DFT results

At the r²SCAN level, Pb₄CdS₃Te₂ (C2/m) shows a calculated bandgap energy of 0.9 eV. According to SCAN+rVV10, a (100)-oriented surface of In₂AlAs₂Sb (I4̄m2) (6.5 Å thick film) (remark: doubtful: the gap is so narrow that the bands may be crossed or inverted) has a calculated bandgap energy of 0.1 eV. According to HSE12, Y3Sc2InN6 (C2/m) has a calculated bandgap energy of 2.0 eV. According to HSE12s, a (001)-oriented surface of Ca₃Mg₂In₂ (Immm) (10.5 Å thick film) has a calculated bandgap energy of 0.0 eV. At the HISS level, a (110)-oriented surface of La₂OSe₂ (Cmc2₁) (8.0 Å thick film) shows a calculated bandgap energy of 3.2 eV. According to HISS, a (001)-oriented surface of YScN₂ (I4₁/amd) (11.6 Å thick film) has a calculated bandgap energy of 1.6 eV. At the HSE06 level, the (110) surface of RuIr2NiAl4 (P4mm) (10.5 Å film) shows a calculated bandgap energy of 0.0 eV. According to HSE06+D3, a sheet of H2P2ZrO6 (P-3) (1 layer) has a calculated bandgap energy of 6.3 eV. At the PBEsol level, a (010)-oriented surface of W₂NiB₂ (Immm) (9.1 Å thick film) shows a calculated bandgap energy of 0.0 eV. At the HISS level, KNaTl₂O₂ (Cm) shows a calculated bandgap energy of 2.0 eV. According to GW (G0W0@r2SCAN), Y₄TeSSe₄ (Cm) has a calculated bandgap energy of 2.3 eV. According to HSE06, a (100)-oriented surface of SiSn (Pmna) (film thickness: 4.2 Å, termination: H) has a calculated bandgap energy of 2.3 eV. According to r²SCAN, a (010)-oriented surface of InGaSe₃ (Cc) (11.9 Å thick film) has a calculated bandgap energy of 1.6 eV. According to r²SCAN, a (100)-oriented surface of K₃VO₄ (I4̄2m) (8.3 Å thick film) has a calculated bandgap energy of 3.3 eV. At the r²SCAN level, a (100)-oriented surface of Ca₂Au₂Zn (P4/mbm) (3.7 Å thick film) shows a calculated bandgap energy of 0.0 eV. According to TM, a (100) film of TiNiSi2 (about 11 Å thick (on the ordered crystal's own axes), with Ta for the outermost Ti) has a calculated bandgap energy of 0.0 eV. At the HSE06 level, a (100)-oriented surface of ZrFeNiSi₂ (I4̄m2) (7.4 Å thick film) shows a calculated bandgap energy of 0.0 eV. At the HSE06 level, Pd₂CuIn₄ (R3̄m) shows a calculated bandgap energy of 0.0 eV. According to mBEEF, TaW₂S₃Se₃ (Cm) has a calculated bandgap energy of 0.0 eV. According to HLE17, 1T-WSe₂ has a calculated bandgap energy of 0.0 eV. Experimentally, WSe2 (P63/mmc) has a band gap of 1.22 eV (indirect). At the evGW0@r2SCAN level, MgAuInTe₃ (P1) shows a calculated bandgap energy of 0.5 eV. At the r2SCAN+rVV10 level, a (112̄0)-oriented surface of V₃Cr₄ (R3m) (6.1 Å thick film) shows a calculated bandgap energy of 0.0 eV. At the r²SCAN level, the (110) surface of Sr4Mg3Ag (P4/mmm) (5.7 Å film) shows a calculated bandgap energy of 0.0 eV. According to HSE06, a (101)-oriented surface of Ti₄SiBi₂ (I4/mcm) (8.9 Å thick film) has a calculated bandgap energy of 0.0 eV.